## C16H10ZnN4O2 [P-1], -2.4% uniaxial strain along [100]
RS-DDH results
theoretical band gap: 4.5 eV

## Mg4PbP2Sb2 [P4/mmm]
DFT (r2SCAN) results
theoretical band gap: 0.0 eV

## RaMnTeO₆ [P312, no. 149], at 6 GPa
hybrid DFT (HSE06) results
theoretical band gap: 3.8 eV

## Lu₂SSe₂ [Immm, no. 71]
hybrid DFT (HSE06) results
theoretical band gap: 1.8 eV

## Mg₃S₂Te [P3̄m1, no. 164], -1% uniaxial strain along [11-20]
PBE0 results
theoretical band gap: 1.4 eV

## Sr₃GeH₂ [Cmcm, no. 63], on the lattice of Sr3PbH2
DFT-PBEsol results
remark: doubtful: the gap is so narrow that the bands may be crossed or inverted
theoretical band gap: 0.0 eV

## MgHg₂Zn₃Te₆ [P3m1, no. 156]
hybrid DFT (HSE06) results
theoretical band gap: 1.1 eV

## CsRbAgSb [P2₁/m, no. 11]
hybrid DFT (HSE06) results
theoretical band gap: 1.8 eV